Simulation summary

Q: What does r²SCAN give for MnFeRu2 (space group Pmm2)?
A: The theoretical density is 9.97 g/cm³, the energy relative to competing phases is 35 meV/atom, the cohesive energy (E_coh) is 5.15 eV/atom and the D(E_F) is 0.68 per eV per atom.

Q: What does r²SCAN give for K3DyF6 (space group P21/c)?
A: The theoretical density is 3.54 g/cm³ and the energy relative to competing phases is 27 meV/atom.

Q: What does r2SCAN+U give for CoRuO3 (space group R3c)?
A: The theoretical density is 6.68 g/cm³, the energy relative to competing phases is 63 meV/atom and the D(E_F) is 0.31 per eV per atom.

Q: What does r²SCAN give for Ca2YP (space group Pnma) (no spin)?
A: The theoretical density is 2.84 g/cm³, the cohesive energy (E_coh) is 3.64 eV/atom and the D(E_F) is 1.07 per eV per atom.

Q: What does r²SCAN give for ordered Cd0.5Zn0.5O (space group P-4m2)?
A: The theoretical density is 6.28 g/cm³, the energy relative to competing phases is 74 meV/atom and the cohesive energy (E_coh) is 3.43 eV/atom.

Q: What does r²SCAN give for Sr2NiGa5Si (space group Amm2)?
A: The theoretical density is 5.61 g/cm³, the energy relative to competing phases is 58 meV/atom, the cohesive energy (E_coh) is 3.49 eV/atom and the D(E_F) is 0.34 per eV per atom.

Q: What does r²SCAN give for FeAl15C12 (space group R3m)?
A: The theoretical density is 3.12 g/cm³, the energy relative to competing phases is 82 meV/atom and the cohesive energy (E_coh) is 5.48 eV/atom.

Q: What does r2SCAN+rVV10 give for BaZnSi3 (space group Pnma)?
A: The theoretical density is 4.44 g/cm³, the energy relative to competing phases is 26 meV/atom, the cohesive energy (E_coh) is 3.98 eV/atom and the D(E_F) is 0.18 per eV per atom.

Task: estimate the r²SCAN result for W2RuSi3 (space group P4mm).
Answer: theoretical density 11.22 g/cm³, energy relative to competing phases 158 meV/atom, cohesive energy (E_coh) 6.26 eV/atom and D(E_F) 0.32 per eV per atom

Q: What does r2SCAN+rVV10 give for GeSeS3 (space group Pc)?
A: The theoretical density is 3.21 g/cm³, the energy relative to competing phases is 29 meV/atom and the cohesive energy (E_coh) is 3.41 eV/atom.

Q: What does r2SCAN+rVV10 give for Ba2Bi2O7 (space group Imma)?
A: The theoretical density is 7.48 g/cm³, the energy relative to competing phases is -11 meV/atom and the cohesive energy (E_coh) is 4.58 eV/atom.

Task: estimate the r²SCAN result for CsBeVS3 (space group Pnma).
Answer: theoretical density 3.56 g/cm³, energy relative to competing phases 33 meV/atom and cohesive energy (E_coh) 4.31 eV/atom

Q: What does r²SCAN give for Ca4TiAs4 (space group P212121)?
A: The theoretical density is 3.73 g/cm³ and the cohesive energy (E_coh) is 4.01 eV/atom.

Task: estimate the r2SCAN+U result for Cr3O5 (space group P-1).
Answer: theoretical density 4.60 g/cm³ and energy relative to competing phases 88 meV/atom

Q: What does r²SCAN give for Mg3Mn2N4 (space group Cm)?
A: The theoretical density is 4.21 g/cm³, the energy relative to competing phases is 80 meV/atom, the cohesive energy (E_coh) is 4.17 eV/atom and the D(E_F) is 0.07 per eV per atom.

Q: What does r²SCAN give for PaZrOs (space group I4mm)?
A: The theoretical density is 13.73 g/cm³, the energy relative to competing phases is 246 meV/atom, the cohesive energy (E_coh) is 6.90 eV/atom and the D(E_F) is 0.99 per eV per atom.

Q: What does HSE06 give for Ca6Pd5RhF24 (space group Fmmm)?
A: The theoretical density is 4.50 g/cm³ and the energy relative to competing phases is 17 meV/atom.

Task: estimate the r2SCAN+U result for MnVF4 (space group Cmmm).
Answer: theoretical density 3.91 g/cm³ and energy relative to competing phases 3 meV/atom

Q: What does r²SCAN give for RuGe (space group Pm-3m)?
A: The theoretical density is 10.58 g/cm³, the cohesive energy (E_coh) is 5.30 eV/atom and the D(E_F) is 0.182 per eV per atom.

Q: What does r²SCAN give for HfZr2N4 (space group I-42d)?
A: The theoretical density is 8.99 g/cm³, the energy relative to competing phases is 72 meV/atom and the cohesive energy (E_coh) is 7.03 eV/atom.

Q: What does r²SCAN give for Li6MgSe4 (space group P-42m)?
A: The theoretical density is 2.95 g/cm³, the energy relative to competing phases is 39 meV/atom and the cohesive energy (E_coh) is 3.33 eV/atom.

Q: What does r²SCAN give for Tc2ZnSi3 (space group Amm2)?
A: The theoretical density is 7.38 g/cm³, the energy relative to competing phases is 27 meV/atom and the cohesive energy (E_coh) is 5.12 eV/atom.

Task: estimate the r2SCAN+rVV10 result for Al4As2Se3 (space group Pc).
Answer: theoretical density 3.80 g/cm³, energy relative to competing phases 8 meV/atom and cohesive energy (E_coh) 4.06 eV/atom

Q: What does r²SCAN give for Ta5AuC4 (space group P63/mmc)?
A: The theoretical density is 15.17 g/cm³, the energy relative to competing phases is 39 meV/atom, the cohesive energy (E_coh) is 7.97 eV/atom and the D(E_F) is 0.49 per eV per atom.